V2Ni9As (space group P4/mmm) by r2SCAN -> worst-axis ρ0λ 35.9 ×10⁻¹⁶ Ω m², transport spin polarization 34 %
Ca2Pd5SnGe2 (space group P4/mbm) by r2SCAN -> worst-axis ρ0λ 24.4 ×10⁻¹⁶ Ω m²
Ag2CuGaS4 (space group I-4) by r2SCAN -> worst-axis ρ0λ 22.7 ×10⁻¹⁶ Ω m², transport spin polarization 1 %
YHfCo2Zn (space group Imm2) by r2SCAN -> worst-axis ρ0λ 26.6 ×10⁻¹⁶ Ω m²
Sc3ZnN (space group Cmcm) by r2SCAN -> worst-axis ρ0λ 52.3 ×10⁻¹⁶ Ω m², transport spin polarization -5 %
RhPdAuSn (space group Pmmm) by r2SCAN -> worst-axis ρ0λ 32.8 ×10⁻¹⁶ Ω m²
YbAlB4 (space group Pbam) by r2SCAN -> worst-axis ρ0λ 36.4 ×10⁻¹⁶ Ω m²
LaY2ZrO (space group P4/mmm) by r2SCAN -> worst-axis ρ0λ 17.9 ×10⁻¹⁶ Ω m², transport spin polarization -6 %
InTi3S6 (space group R-3) by r2SCAN -> worst-axis ρ0λ 285 ×10⁻¹⁶ Ω m²
Mg2PtCu3 (space group R-3m) by r2SCAN -> worst-axis ρ0λ 25.6 ×10⁻¹⁶ Ω m²
LaY2Mg3Ir2Pt (space group Amm2) by r2SCAN -> worst-axis ρ0λ 37.4 ×10⁻¹⁶ Ω m²
CaAgTl (space group P-6m2) by r2SCAN -> worst-axis ρ0λ 16.2 ×10⁻¹⁶ Ω m²
YNiCu (space group Pmma) by r2SCAN -> worst-axis ρ0λ 17.0 ×10⁻¹⁶ Ω m²
Ca3PdAg2 (space group P4/mmm) by r2SCAN -> worst-axis ρ0λ 14.3 ×10⁻¹⁶ Ω m²
Ba3Bi4 (space group Cmcm) by r²SCAN+rVV10 -> worst-axis ρ0λ 294 ×10⁻¹⁶ Ω m²
Ca2Ir2Ga3Al (space group Cm) by r2SCAN -> worst-axis ρ0λ 34.6 ×10⁻¹⁶ Ω m²